Computed values

SiO2(101) (α-cristobalite, 4.9 single silanols/nm²), band of the scissor of CH2 bonded to C and O (2 modes per cell) at the reacting site after the step O-HfCl3* + glycol → O-HfCl2(OCH2CH2OH)* + HCl (earlier: HfCl4 binds at O-H and loses Cl as HCl), 1.6 nm² per periodic cell | r²SCAN+rVV10 (remark: not checked against measurements; the product may have lower forms) | per-cell infrared absorption intensity for light polarized normal to the surface: 6.9 km/mol